First-principles data

Task: estimate the RPBE result for a Si dangling bond (backed by three Si) near the interface of Si2N2O on Si(001) (1.0 Å into the Si from interface 2, total charge 0, reaction: Si-H → bare Si + H in a nearby bond) (remark: one path at one site in one model; the same calculation in HSE06 missed its lab check).
Answer: forward activation energy 2.18 eV, reverse activation energy 0.47 eV and ΔE_rxn 1.72 eV

Q: What does PBEsol ΔSCF on r2SCAN+rVV10 geometries give for a C atom (in C14H17Ru; bonded to 3 C, and to Ir of the surface) of reacted Ru(EtCp)2 (split into C14H17Ru (on Ir) and H (on Ir)) on clean Ir(111) (coverage 0.98 × 10¹⁴ cm⁻²) (remark: its lab check passed, but had no case like this; other products may be lower)?
A: The binding energy E_b of the carbon 1s level with respect to the Fermi energy after calibration to one experimental line is 284.50 eV.

Task: estimate the B2GP-PLYP-D3(BJ)//ωB97X-D3(BJ) result for the gas-phase dissociative ionization e⁻ + CF3COOH → CF2C(O)OH⁺ + F + 2 e⁻ (parent molecule: trifluoroacetic acid) (remark: this method's mean absolute error is over its lab check's limit).
Answer: 0 K thermochemical threshold energy 13.85 eV

Task: estimate the PBEsol (partly with r2SCAN force constants) + T-matrix and Boltzmann transport result for Zr on the Si site in 4H-silicon carbide (polytype 4H, quasicubic silicon site, 1×10^20 charge-neutral defects per cm³, mean over all directions) (remark: the same calculation in r2SCAN missed its lab check; from a small supercell, whose images affect the defect strongly).
Answer: phonon heat conductivity at a temperature of 200 K 239 W/(m·K), phonon heat conductivity at a temperature of 400 K 118 W/(m·K) and phonon heat conductivity at a temperature of 600 K 82.3 W/(m·K)

Task: estimate the ωB97M-V without VV10//ωB97X-D3(BJ) result for gaseous Nb(NtBu)Br3 (name: tribromo(tert-butylimido)niobium).
Answer: dipole moment 3.05 D

Q: What does LC-ωPBE-D3(BJ)/SMD//B3LYP-D4 give for the aqueous cleavage of the Si-N bond of Si(OH)2-NH in the ring Si(OH)2NH(SiH2NH)3 (a cluster model of silicon nitride) by HF2⁻ (3 further explicit waters, etchant at 1 mol/L, associative path) (remark: this method missed its lab check; the change with temperature is unreliable; ωB97M-V's Si-N barriers are far below those from measured etch rates)?
A: The log10(k_Eyring/s⁻¹) per bond at 80 °C with 1 mol/L etchant is 2.2.

Q: What does HSE06-D3(BJ)//r2SCAN+rVV10 give for the etch step (*O)3SiH + HF(g) → (*O)3SiF + H2(g) (HF replacing H) on α-cristobalite SiO2(101) with 4.9 Si-H per nm² (1.63 nm² cell) (remark: r2SCAN+rVV10 missed its lab check on barriers)?
A: The E(TS) − E(adsorbed reactants) is 1.59 eV, the transition-state energy minus the sum of the isolated reactant energies is 1.32 eV and the E(TS) − E(adsorbed products) is 2.73 eV.

Q: What does RPBE//rev-vdW-DF2 give for the dissociation of adsorbed SiOH into adsorbed OH and Si on Ru(0001)?
A: The transition-state energy relative to the adsorbed reactant is 1.65 eV.

Task: estimate the transition-state theory on r2SCAN+rVV10 result for tetrakis(dimethylamido)hafnium adsorbed on a full inhibitor layer of aniline (bound by aniline + OH* → C6H6N* + H2O; 4.3 per nm²) on a-InGaZnO4 (6.9 OH/nm²) (1.16 nm² slab cell, gas phase at 10 Pa) (remark: not checked against measurements; one patch of a glass that a learned potential made; the slab has a lower form; with estimated vibrations).
Answer: log10 θ_eq of the intact molecule at 250 °C, neglecting reactions -7.9

Task: estimate the PBE0-D3(BJ) on r2SCAN+rVV10 geometries result for the reaction As-Se + H2O → As-OH + H-Se of one molecule with one As-Se bond in amorphous As2Se3 network (at the bond with the lowest TS energy found) (remark: barely checked against measurements; a learned potential made the glass; probably about 0.2 eV too low, to judge by coupled cluster on molecules; the molecule may have easier ways to react).
Answer: energy barrier relative to the most stable pre-reaction complex at the bond 0.71 eV

Task: estimate the ωB97M-V//ωB97X-D3(BJ) result for the gas-phase dissociation AlMe2(SiCl3)⁻ → AlMe(SiCl3)⁻ + CH3 (remark: not checked against measurements).
Answer: ΔE of dissociation at 0 K 2.33 eV

Q: What does ωB97M-V//ωB97X-D3(BJ) give for the gas-phase dissociation InF3(PMe3)⁺ (in loosely held pieces) → InF2(PMe3) + F⁺ (remark: not checked against measurements)?
A: The ΔE of dissociation at 0 K is 13.30 eV.

Q: What does PBE0-D3(BJ) give for the gas-phase reaction AlMeCl2(NH2Me) → AlMeCl2 + MeNH2?
A: The r(Al-N), leaving ligand, reactant geometry is 2.010 Å, the total WMBO to the leaving ligand is 0.41, the relaxed force constant of the dissociating bond is 137 N/m, the net Bader charge on the leaving group in the reactant is 0.03 e and the bond snapping energy (electronic, unrelaxed fragments) is 188 kJ mol⁻¹.

Task: estimate the ωB97M-V/SMD//B3LYP-D4 result for Si–Si bond cleavage in the silicon cluster model Si(SiH3)2(OH)-SiH3 by two HF molecules in aqueous solution (microsolvated by 3 additional H2O, c(preassociated etchant) = 1 mol/L, associative path) (remark: this method missed its lab check).
Answer: electronic energy of the reactant complex relative to the isolated reactants -31.7 kJ mol⁻¹, TS1 electronic energy relative to infinitely separated reactants (Si-F bond forming, 3 H transfers) 10.0 kJ mol⁻¹, electronic energy of INT1 (adduct) relative to the isolated reactants -1.2 kJ mol⁻¹, electronic energy at the second saddle point (breaking Si···Si bond) with the separated reactants taken as zero 44.2 kJ mol⁻¹, electronic energy ΔE of intermediate 2 (after bond scission, with a new group bound to the centre) referenced to the free reactants 42.0 kJ mol⁻¹ and E_rel of TS3 (2 H transfers, electronic energy, zero at isolated reactants) 44.7 kJ mol⁻¹

Task: estimate the B3LYP-D4/C-PCM with no outer waters result for the [Ni(C2H8N2)2(H2O)2]2+ cation in aqueous media (octahedral, triplet, ligand bound by 4 amine N; ligand, in any protonation state: ethylenediamine).
Answer: shortest bond length from Ni to the ligand's amine N 2.107 Å, longest bond length from Ni to the ligand's amine N 2.113 Å and Ni–O distance to the aqua ligand 2.185 Å

Q: What does r2SCAN give for an H atom (neighbours Ga at 1.67 Å (which has 4 O), Zn at 1.74 Å (4 O); nearest O at 2.39 and 2.41 Å) at interstitial H (charge -1; as H on metal; nearest metals Ga at 1.7 Å, Zn at 1.7 Å, Ga at 2.5 Å, Zn at 2.7 Å and Ga at 3.0 Å) in amorphous phase of In-Ga-Zn-O with 1:2:1 cation stoichiometry (remark: such values missed their lab check, which had only other elements; a learned potential made the glass; usually not the lowest form at this charge; includes a lasting rearrangement of the glass)?
A: The electric quadrupole coupling constant C_Q of the ²H nucleus is 0.051 MHz and the quadrupolar asymmetry parameter η_Q is 0.57.

Q: What does r2SCAN ΔSCF on r2SCAN+rVV10 geometries give for a surface Al atom (bonded to 3 N, and to P of the adsorbate; level with the adsorbate-free surface's top heavy atom) beside intact adsorbed PH3 on clean AlN(10-10) surface (coverage 1.08 × 10¹⁴ cm⁻²) (remark: its lab check passed, but had no case like this; its calibration, in a metal, may not carry over)?
A: The Al 2p3/2 binding energy (referenced to the vacuum level of the adsorbate-free surface, calibrated to one measured line) is 77.93 eV.

Task: estimate the DD-PBE0 on HSE06 geometries result for Mg on the Al site in sapphire (aluminum oxide) (charge 0, spin 1/2, about C1 symmetry, nucleus: O with 3 Al at 1.84 to 1.91 Å and 1 Mg at 2.10 Å, 2.68 Å from the atom with the most spin).
Answer: isotropic hyperfine interaction with the oxygen-17 nucleus -3.09 MHz, axial component of the ¹⁷O hyperfine tensor, (A∥ − A_iso)/2 -4.15 MHz, ¹⁷O quadrupole coupling constant 3.31 MHz and spin density integrated over the atom's Voronoi cell 0.021 electrons

Task: estimate the LAK on r2SCAN geometries result for an O atom (bonded to 2 In and 1 Ga at 1.84 to 2.29 Å) in amorphous phase of In-Ga-Zn-O with 5:1:3 cation stoichiometry (quenched sample no. 1, free of defects) (remark: such values missed their lab check; a learned potential made the glass).
Answer: nuclear quadrupole coupling constant C_Q of ¹⁷O -2.96 MHz

Q: What does PBE0-D3(BJ) give for the gas-phase reaction Y(nPr)3 → Y(nPr)2 + nPr (remark: not checked against measurements)?
A: The enthalpy of bond dissociation at 298 K is 263.6 kJ mol⁻¹ and the entropy of reaction at 298 K and 1 bar is 210 J/(mol K).

Q: What does B3LYP-D4/C-PCM give for the aqueous-phase reaction of HO2⁻ with the silicon cluster model SiH2(SiH3)-SiH3 that breaks the Si–Si bond but not the O–O bond (3 added explicit waters, c(etchant) = 1 mol/L, along the associative path) (remark: this method missed its lab check; rough, as its top isn't a saddle)?
A: The ΔG at 25 °C from the lower to the upper of the two points defining the ωB97M-V barrier is 84.6 kJ mol⁻¹.

Q: What does transition-state theory on HSE06-D3(BJ)//r2SCAN+rVV10 give for the reaction Ge-H* + PH3 → Ge-PH2* + H2 on Ge(100)-(2×1), with one H on each dimer atom (1.28 nm² cell, gas at 10 Pa) (remark: r2SCAN+rVV10 missed its lab check on sticking probabilities; with estimated vibrations)?
A: The lg(r_net / s⁻¹) per site, competing pathways excluded, T = 150 °C is -20.0, the lg(r_net / s⁻¹) per site, competing pathways excluded, T = 250 °C is -15.9, the lg(r_net / s⁻¹) per site, competing pathways excluded, T = 350 °C is -13.1 and the lg(r_net / s⁻¹) per site, competing pathways excluded, T = 450 °C is -11.0.

Q: What does ωB97X-D3(BJ) give for gaseous TaF4(NCO)⁺ (doublet, cation of: tetrafluoro(isocyanato)tantalum)?
A: The Hirshfeld charge on Ta is 1.19 e, the least positive Hirshfeld partial charge among the fluorine atoms is -0.13 e, the highest Hirshfeld charge on any F atom is -0.12 e, the Hirshfeld charge on the isocyanato ligand is 0.34 e, the Hirshfeld spin density on Ta is 0.01 and the least positive Hirshfeld spin population of any fluorine atom is 0.00.

Q: What does PBEsol ΔSCF on r2SCAN+rVV10 geometries give for an N atom (in C4H11NSi; bonded to 2 C and Si) of the adsorbed product of the step N-SiH2(NEt2)* + H → N-SiH2(NEtCHMe)* + H2 (earlier: SiH2(NEt2)2 binds at N-H and loses NEt2 as HNEt2) on β-Si3N4(0001) (6.0 NH2/nm², 6.0 NH/nm²) (coverage 0.67 × 10¹⁴ cm⁻²) (remark: its lab check passed, but had no case like this; the product may have lower forms)?
A: The N 1s binding energy (referenced to the vacuum level of the adsorbate-free surface, calibrated to one measured line) is 403.10 eV and the XPS chemical shift of N 1s from the substrate component is 2.55 eV.

Q: What does r2SCAN give for cubic silicon [Fd-3m] (pure shear stress on the (111) plane in the [-1-12] direction)?
A: The d(Si–Si) (most elongated Si–Si bond, shear strain γ = 0%) is 2.356 Å, the d(Si–Si) (most elongated Si–Si bond, shear strain γ = 1.4%) is 2.356 Å, the d(Si–Si) (most elongated Si–Si bond, shear strain γ = 3.5%) is 2.357 Å, the d(Si–Si) (most elongated Si–Si bond, shear strain γ = 7%) is 2.361 Å, the d(Si–Si) (most elongated Si–Si bond, shear strain γ = 10.5%) is 2.368 Å and the d(Si–Si) (most elongated Si–Si bond, shear strain γ = 14%) is 2.379 Å.

Task: estimate the rev-vdW-DF2 result for an ordered monolayer of the phosphonic acid C4H11O3P (R-PO(OH)2 → RPO3H* + ½ H2, R = butyl) on clean Mo(110) (surface density 3.58 molecules per nm², 1 in each cell) (remark: this kind of calculation missed its lab check; such changes were mostly too negative).
Answer: work function difference (coated minus uncoated) -1.81 eV

Q: What does r2SCAN give for an O atom (bonded to 2 In and 1 Zn; 3.90 Å from the defect) at an O vacancy holding two H (charge +2; as one H on metal and a hydroxyl; the missing O was bonded to 1 In and 3 Zn; nearest metals Zn at 1.9 Å, Zn at 2.0 Å, Zn at 2.4 Å, In at 2.6 Å and Ga at 3.1 Å) in amorphous phase of In-Ga-Zn-O with 1:1:4 cation stoichiometry (remark: such values missed their lab check; a learned potential made the glass)?
A: The nuclear quadrupole coupling constant C_Q of ¹⁷O is 4.88 MHz and the quadrupolar asymmetry parameter η_Q is 0.12.

Task: estimate the ωB97X-D3(BJ) result for gaseous SiHBrI2⁺ (doublet, rearranged, cation of: bromodiiodosilane).
Answer: Si–H interatomic distance 1.463 Å, Si–Br interatomic distance 2.136 Å and d_min(Si–I) 2.438 Å

Q: What does PBE0-D3(BJ)//ωB97X-D3(BJ) give for gaseous RuF2Cl (name: chlorodifluororuthenium) (remark: not checked against measurements)?
A: The vertical ionization potential is 10.32 eV, the E(neutral) − E(anion) with both at the neutral equilibrium geometry is 2.59 eV, the adiabatic electron affinity (AEA) is 2.95 eV and the vertical detachment energy of the anion is 3.88 eV.

Q: What does ωB97M-V//ωB97X-D3(BJ) give for gaseous IrMeCl2 (name: dichloro(methyl)iridium) (remark: a ground state's spin is unsure)?
A: The energy change on structural relaxation of the cation after vertical ionization is -0.08 eV.

Task: estimate the r2SCAN result for monoclinic P21/c HfO2 with 3.12% cation-site Sr doping and 1.56% of O sites vacant for charge compensation (in-plane lattice fixed to the polar phase's (001) plane at -2% biaxial strain, most stable orientation of this phase, one Hf31SrO63 special quasirandom structure) (remark: not checked against measurements).
Answer: one third of the trace of the static dielectric tensor at fixed strain 17.0, zero-frequency out-of-plane permittivity, strain-clamped, with the long axis along the film normal and an in-plane twofold axis 14.9, average high-frequency dielectric constant ε_∞ 4.54, smallest principal component of the clamped static dielectric tensor 14.4, ε_2^S (static, ε_1^S ≤ ε_2^S ≤ ε_3^S, principal values) 18.1 and largest principal low-frequency dielectric constant, clamped (fixed strain) 18.5

Q: What does scalar-relativistic Hartree-Fock give for a free pair of neutral oxygen and calcium atoms (head-on approach along the lowest potential curve found, at the stated c.m. energy) (remark: not checked against measurements)?
A: The r_min(E = 3000 eV) is 0.2177 Å.